DFT results

ωB97X-D3(BJ) run on reaction intermediate of WO₂Cl₂ + In(CH₃)₃ → WO₂(CH₃)Cl + In(CH₃)₂Cl (ligand exchange, gas phase), singlet state, reacting bonds present: old W–Cl and new W–C only finished: W-Cl internuclear distance for the bond broken in going from reactants to products = 2.33 angstrom, Mayer bond index of the W-Cl bond that the reaction cleaves = 1.00, In-C internuclear distance for the bond broken in going from reactants to products = 2.84 angstrom, Mayer bond index of the In-C bond that the reaction cleaves = 0.14, r(W–C) for the bond made in the reaction = 2.22 angstrom, Mayer bond order of the W–C bond formed in the reaction = 0.92